HSE06 run on Ag8K2O20Rb5V5 in C2 finished: computed band gap = 2.98 eV
r²SCAN+U run on O7Si2Ti2 in C2/m finished: volume = 11.1 Å³ per atom
r2SCAN run on BaO4SiSr in Pnma finished: Young's modulus = 97 GPa
r²SCANh run on orthorhombic zinc silicon nitride in Pna21 finished: energy of formation = -0.99 eV per atom
r²SCAN+rVV10 run on NaBiTiO4 in Pbcm finished: density = 6.08 g/cm³, energy above competing phases = 71 meV/atom, cohesive energy = 5.16 eV/atom
r2SCAN run on La12Sn3TcO24 in R-3 (remark: the magnetic order is undecided) finished: net moment = 0.12 μB per atom
r²SCAN+rVV10 run on Li2AgAlAs2 in P42/nnm finished: density = 4.53 g/cm³, cohesive energy = 3.12 eV/atom, states at Fermi level = 0.149 per eV per atom
HSE06 run on Ge28MgMoSe24Te6 in P1 finished: computed band gap = 0.00 eV